{"compound": "low-density amorphous structure of InGaZnO4 at 4.75 grams per cubic centimetre", "system": "O atom (bonded to 1 In and 2 Ga; 2.45 Å from the defect) at an O vacancy (charge 0; the missing O was bonded to 1 In and 2 Ga; nearest metals Ga at 1.5 Å, In at 1.9 Å, Ga at 2.7 Å, Zn at 3.2 Å and Zn at 3.3 Å)", "method": "HSE06 on r2SCAN geometries", "remark": "such values missed their lab check; a learned potential made the glass", "¹⁷O QCC (C_Q) [MHz]": 5.52}